Computed values

A defect pair of a lithium substitutional on gallium and a hydrogen interstitial (Li(Ga)–H(i)) in beta-gallia (on Ga bonded to 4 O at 1.84 Å on average, magnetization 1 μB per cell at charge 0 and 0 μB per cell at charge -1) was studied in r2SCAN (remark: such barriers missed their lab check, and real ones can be far lower), where its classical barrier for electron capture at charge state 0 (configuration-coordinate diagram) equals 0.26 eV.
A defect pair of a silicon substitutional on hafnium and a silicon substitutional on hafnium (Si(Hf)–Si(Hf)) in baddeleyite-type hafnium dioxide (net spin moment: 1 μB for charge +1, 0 μB for charge 0) was studied in HISS (remark: such barriers missed their lab check, and real ones can be far lower), where its classical barrier for electron capture at charge state +1 (configuration-coordinate diagram) equals 1.08 eV.
A defect pair of a carbon-on-silicon antisite and a silicon vacancy (C(Si)–V(Si)) in 4H-carborundum (space group P63mc) (h and k Si sites, moment 2 μB for q = 0 and 3 μB for q = -1, metastable structure for q = 0) was studied in HSE06 (remark: may be a broken-symmetry spin state; the spin is unsure; such barriers missed their lab check, and real ones can be far lower), where its classical barrier for hole capture at charge state -1 (configuration-coordinate diagram) equals 1.24 eV and its Eb (Marcus), hole capture, q = -1 equals 1.21 eV.